Calculated properties

crystal, space group, case, method, magnetic moment [Bohr magnetons per atom]
CoNiO4, -, "nanosheet, uniaxially strained by +2% along a shortest lattice vector", PW91, 0.17
HfFeAl, No. 38, -, GGA-PBE, 0.41
cubic PbVO3, No. 221, FM state, GGA-PBE, 0.09
MgCuO2, No. 6, -, r²SCAN, 0.25